WC gives tetragonal Cu8SnGe (No. 89) (remark: doubtful: it includes the strain energy of another functional's geometry) a mixing energy relative to Cu4Ge and Cu4Sn in the P4/nbm structure of 15.44 meV/atom.